Simulation summary

We ran DFT-HSE06 on Ba2Pt(OH)2S2 [C2/m] and found that its calculated least direct gap is 2.71 eV.

We ran DFT-r2SCAN on cadmium metagermanate ilmenite [R-3] and found that its calculated least direct gap is 2.49 eV.

When CsCl-type strontia is calculated with DFT-HSE06, the calculated least direct gap is 4.39 eV. Measurements on SrO (NaCl structure, Fm-3m) find a smallest direct gap of 5.79 eV (2 K, at X).

We ran DFT-HSE06 on Cd2Zn2PSe2Br [Pc] and found that its calculated least direct gap is 2.10 eV and its calculated band gap with spin-orbit coupling is 2.03 eV.

We ran HSE06+D3 on K7AsS2 [Cmcm] and found that its calculated least direct gap is 1.56 eV, its calculated band gap with spin-orbit coupling is 1.50 eV, its density is 2.23 g/cm³ and its energy above competing phases is 12 meV/atom.

We ran DFT-HSE06 on Cu2Ti3O7 [P21/c] and found that its calculated least direct gap is 2.65 eV.

When InMo2O4 [P-1] is calculated with r²SCAN+rVV10, the calculated least direct gap is 0.53 eV and the calculated band gap with spin-orbit coupling is 0.13 eV.

When In2V3Cl8 [C2/m] is calculated with DFT-HSE06, the calculated least direct gap is 2.65 eV.